DFT results

When a cubic SrN2O6(100)/orthorhombic GeS(001) stack is calculated with r2SCAN+rVV10, the work of separation is 0.19 J/m², the shortest distance across is 2.92 Å and the interface dipole is 0.43 eV.